{"formula": "SnCrSrCdO6", "sg": "No. 216", "xc": "GGA-PBEsol", "remark": "doubtful: the average over energy may be far from the value at the Fermi level itself, and can even change the other way", "electronic density of states near the Fermi level (within about 0.2 eV) [states/eV per atom]": 0.375}
{"formula": "AlNiLa", "sg": "No. 189", "case": "(0001) biaxial strain, ε = +2.4%", "xc": "GGA-PBEsol", "electronic density of states near the Fermi level (within about 0.2 eV) [states/eV per atom]": 0.783, "strain-induced change in total energy [meV/atom]": 4.989, "mean in-plane stress σ∥ (positive = tensile) [GPa]": 1.357}
{"formula": "CrPd2Ag6", "sg": "C2/m", "xc": "MS-PBEl", "electronic density of states near the Fermi level (within about 0.2 eV) [states/eV per atom]": 0.385, "electron spin polarization in an energy window around EF [%]": 22.78, "highest spin moment of any atom [μ_B]": 3.711}
{"formula": "MoCu2Br6", "sg": "No. 148", "case": "using the Cu2MoCl6 cell parameters", "xc": "LDA", "electronic density of states near the Fermi level (within about 0.2 eV) [states/eV per atom]": 0.411, "electron spin polarization in an energy window around EF [%]": 95.24, "highest spin moment of any atom [μ_B]": 1.583}
{"formula": "Ir6CrSc", "sg": "No. 123", "xc": "mTASK", "electronic density of states near the Fermi level (within about 0.2 eV) [states/eV per atom]": 0.559}
{"formula": "Ni2Sn3", "sg": "P-3m1", "xc": "SCAN", "electronic density of states near the Fermi level (within about 0.2 eV) [states/eV per atom]": 0.513}
{"formula": "Zn2GeVAs4", "sg": "No. 121", "xc": "GGA-PBEsol", "remark": "not the ground state", "electronic density of states near the Fermi level (within about 0.2 eV) [states/eV per atom]": 0.258, "electron spin polarization in an energy window around EF [%]": 86.70, "highest spin moment of any atom [μ_B]": 1.033}
{"formula": "Ag4Nb", "sg": "No. 87", "xc": "TPSS", "electronic density of states near the Fermi level (within about 0.2 eV) [states/eV per atom]": 1.005}
{"formula": "Hg2Ge2Sb3P", "sg": "No. 5", "xc": "r²SCAN-L", "electronic density of states near the Fermi level (within about 0.2 eV) [states/eV per atom]": 0.029}
{"formula": "ZrWSTe3", "sg": "No. 156", "xc": "vdW-DF3-opt2", "remark": "doubtful", "electronic density of states near the Fermi level (within about 0.2 eV) [states/eV per atom]": 0.373}
{"formula": "RhIrBaO6", "sg": "No. 149", "case": "at 4 GPa", "xc": "optPBE-vdW", "remark": "doubtful: the average over energy may be far from the value at the Fermi level itself, and can even change the other way", "electronic density of states near the Fermi level (within about 0.2 eV) [states/eV per atom]": 0.657}
{"formula": "WC-type niobium mononitride", "case": "[11-20], [1-100] shear strain component = +3%", "xc": "LAK", "electronic density of states near the Fermi level (within about 0.2 eV) [states/eV per atom]": 0.056, "strain-induced change in total energy [meV/atom]": 5.972, "τ [GPa]": 5.755}